Computed values

With r2SCAN meta-GGA, we obtain for hcp Mg (P6₃/mmc, hexagonal) a net spin moment of 0.00 Bohr magnetons per atom.